DFT results

DFT (PBEsol) predicts that the (010) surface of VCo5 (space group Cmmm) (10.5 Å film) (remark: doubtful) has a mean nearest-neighbor separation of 2.409 angstrom, a film thickness (nucleus to nucleus) of 8.639 angstrom and a minimum atomic pair distance r_min of 2.402 angstrom.

r2SCAN meta-GGA predicts that WK3S4(001) surface (space group #217) (7.6 Å film) has a mean nearest-neighbor separation of 2.565 angstrom, a film thickness (nucleus to nucleus) of 6.276 angstrom and a minimum atomic pair distance r_min of 2.224 angstrom.

r2SCAN meta-GGA gives PdRh4(001) surface (space group #71) (6.7 Å film) a mean nearest-neighbor separation of 2.570 angstrom, a film thickness (nucleus to nucleus) of 5.178 angstrom and a minimum atomic pair distance r_min of 2.565 angstrom.

r2SCAN meta-GGA gives CrW(001) surface (space group #74) (4.3 Å film) a mean nearest-neighbor separation of 2.440 angstrom, a film thickness (nucleus to nucleus) of 1.985 angstrom and a minimum atomic pair distance r_min of 2.440 angstrom.

r2SCAN meta-GGA gives SnAuHf4N2(11-20) surface (space group #187) (8.1 Å film) a mean nearest-neighbor separation of 2.339 angstrom, a film thickness (nucleus to nucleus) of 6.821 angstrom and a minimum atomic pair distance r_min of 2.086 angstrom.

HSE06 hybrid DFT predicts that the (010) surface of BeCd2SeTe2 (space group Imm2) (8.5 Å film) has a mean nearest-neighbor separation of 2.545 angstrom, a film thickness (nucleus to nucleus) of 7.197 angstrom and a minimum atomic pair distance r_min of 2.335 angstrom.

DFT (PBEsol) gives HfFeMnSi2(100) surface (space group #119) (3.7 Å film) a mean nearest-neighbor separation of 2.373 angstrom, a film thickness (nucleus to nucleus) of 3.157 angstrom and a minimum atomic pair distance r_min of 2.269 angstrom.

HSE06 hybrid DFT gives barium manganese fluoride(010) surface (space group #36) (7.5 Å film) (remark: not the ground state) a mean nearest-neighbor separation of 2.164 angstrom, a film thickness (nucleus to nucleus) of 5.904 angstrom and a minimum atomic pair distance r_min of 2.035 angstrom.

r2SCAN meta-GGA predicts that HfCu2Rb2Te4(010) surface (space group #12) (8.3 Å film) has a mean nearest-neighbor separation of 2.788 angstrom, a film thickness (nucleus to nucleus) of 7.181 angstrom and a minimum atomic pair distance r_min of 2.501 angstrom.

DFT (PBEsol) gives AgV3S6(11-20) surface (space group #148) (8.2 Å film) a mean nearest-neighbor separation of 2.267 angstrom, a film thickness (nucleus to nucleus) of 7.699 angstrom and a minimum atomic pair distance r_min of 2.156 angstrom.

r2SCAN meta-GGA gives the (110) surface of Pd5Zn6 (space group C2/m) (10.5 Å film) a mean nearest-neighbor separation of 2.544 angstrom, a film thickness (nucleus to nucleus) of 9.653 angstrom and a minimum atomic pair distance r_min of 2.478 angstrom.

DFT (PBEsol) predicts that rhombohedral neodymium oxyfluoride(11-20) surface (5.9 Å film) has a mean nearest-neighbor separation of 2.313 angstrom, a film thickness (nucleus to nucleus) of 4.012 angstrom and a minimum atomic pair distance r_min of 2.232 angstrom.

HSE06 hybrid DFT gives strontium hexafluorotitanate(11-20) surface (space group #166) (7.2 Å film) a mean nearest-neighbor separation of 1.951 angstrom, a film thickness (nucleus to nucleus) of 6.293 angstrom and a minimum atomic pair distance r_min of 1.806 angstrom.

r2SCAN meta-GGA gives SnAu5Y6(010) surface (space group #65) (15.2 Å film) a mean nearest-neighbor separation of 3.002 angstrom, a film thickness (nucleus to nucleus) of 12.97 angstrom and a minimum atomic pair distance r_min of 2.945 angstrom.

r2SCAN meta-GGA gives Zr2Hf3N4(110) surface (space group #12) (6.0 Å film) a mean nearest-neighbor separation of 2.084 angstrom, a film thickness (nucleus to nucleus) of 5.302 angstrom and a minimum atomic pair distance r_min of 1.989 angstrom.

r2SCAN meta-GGA predicts that AlRu4Ta3(110) surface (space group #123) (8.6 Å film) has a mean nearest-neighbor separation of 2.597 angstrom, a film thickness (nucleus to nucleus) of 6.854 angstrom and a minimum atomic pair distance r_min of 2.491 angstrom.

r2SCAN meta-GGA gives CuNiZr4(101) surface (space group #124) (4.0 Å film) a mean nearest-neighbor separation of 2.541 angstrom, a film thickness (nucleus to nucleus) of 2.536 angstrom and a minimum atomic pair distance r_min of 2.417 angstrom.

HSE06 hybrid DFT gives the (010) surface of BaCu2Sb2Se6 (space group P-1) (6.8 Å film) a mean nearest-neighbor separation of 2.507 angstrom, a film thickness (nucleus to nucleus) of 5.006 angstrom and a minimum atomic pair distance r_min of 2.398 angstrom.

r2SCAN meta-GGA predicts that the (11-20) surface of Ir2PdNi (space group R-3m) (5.4 Å film) has a mean nearest-neighbor separation of 2.498 angstrom, a film thickness (nucleus to nucleus) of 4.283 angstrom and a minimum atomic pair distance r_min of 2.444 angstrom.

r2SCAN meta-GGA gives GaTi2(001) surface (space group #63) (9.1 Å film) a mean nearest-neighbor separation of 2.718 angstrom, a film thickness (nucleus to nucleus) of 7.030 angstrom and a minimum atomic pair distance r_min of 2.675 angstrom.

HSE06 hybrid DFT predicts that SrGeN2(001) surface (space group #14) (5.2 Å film) has a mean nearest-neighbor separation of 1.943 angstrom, a film thickness (nucleus to nucleus) of 4.228 angstrom and a minimum atomic pair distance r_min of 1.766 angstrom.

DFT (PBEsol) gives Zr2Fe2CSi2(100) surface (space group #12) (7.9 Å film) a mean nearest-neighbor separation of 2.076 angstrom, a film thickness (nucleus to nucleus) of 7.122 angstrom and a minimum atomic pair distance r_min of 1.728 angstrom.

DFT (PBEsol) predicts that the (101) surface of Sr5AgZn4 (space group P4/mmm) (11.2 Å film) has a mean nearest-neighbor separation of 3.126 angstrom, a film thickness (nucleus to nucleus) of 10.50 angstrom and a minimum atomic pair distance r_min of 2.619 angstrom.

HSE06 hybrid DFT gives ZnCsBr3(001) surface (space group #12) (5.8 Å film) a mean nearest-neighbor separation of 2.651 angstrom, a film thickness (nucleus to nucleus) of 2.905 angstrom and a minimum atomic pair distance r_min of 2.371 angstrom.

r2SCAN+D3(BJ) gives a sheet of Zr3VTe8 (space group R-3m) (2 layers) a mean nearest-neighbor separation of 2.833 angstrom, a vertical distance between the top and bottom atoms of 10.66 angstrom and an average spacing between neighboring layers of 7.006 angstrom.

HSE06 hybrid DFT predicts that Cd5S3Se2(100) surface (space group #44) (8.4 Å film) has a mean nearest-neighbor separation of 2.513 angstrom, a film thickness (nucleus to nucleus) of 6.937 angstrom and a minimum atomic pair distance r_min of 2.470 angstrom.

HSE06 hybrid DFT gives the (010) surface of Ga2Al3AsSb4 (space group Cm) (6.4 Å film) a mean nearest-neighbor separation of 2.575 angstrom, a film thickness (nucleus to nucleus) of 4.905 angstrom and a minimum atomic pair distance r_min of 2.428 angstrom.

DFT (PBEsol) gives the (100) surface of NdY3S6 (space group P21/m) (10.3 Å film) a mean nearest-neighbor separation of 2.656 angstrom, a film thickness (nucleus to nucleus) of 9.763 angstrom and a minimum atomic pair distance r_min of 2.467 angstrom.

DFT (PBEsol) gives a (110) film of Ni2CuSb (about 10 Å thick, with Au for the outermost Cu) a mean nearest-neighbor separation of 2.501 angstrom, a vertical distance between the top and bottom atoms of 9.000 angstrom and a nearest-neighbor distance between a substituted site and the rest of the film of 2.661 angstrom.

r2SCAN meta-GGA gives barium iridate(10-10) surface (space group #186) (19.8 Å film) a mean nearest-neighbor separation of 2.177 angstrom, a film thickness (nucleus to nucleus) of 18.12 angstrom and a minimum atomic pair distance r_min of 2.000 angstrom.

r2SCAN meta-GGA predicts that Zn2La3Sr(101) surface (space group #123) (7.2 Å film) has a mean nearest-neighbor separation of 3.165 angstrom, a film thickness (nucleus to nucleus) of 5.671 angstrom and a minimum atomic pair distance r_min of 3.045 angstrom.

r2SCAN meta-GGA predicts that the (100) surface of Pt2CuAl (space group I4/mmm) (4.0 Å film) has a mean nearest-neighbor separation of 2.542 angstrom, a film thickness (nucleus to nucleus) of 2.259 angstrom and a minimum atomic pair distance r_min of 2.524 angstrom.